Computed values

With hybrid DFT (HSE06), we obtain for CrN (P-62m) a calculated band gap of 0.00 eV.
Calculations on AlBN2 (R3m) with DFT (LDA) yield a calculated band gap of 2.87 eV.